Compound & Space group & Theory & Bulk modulus [GPa] \\
\hline
Cd₄MgSSe₅Zn & Pm, monoclinic & MACE-MPA-0 (machine-learned potential) & 44 \\
CdMgTe₄Zn₂ & Cm, monoclinic & SevenNet-l3i5 (machine-learned potential) & 39 \\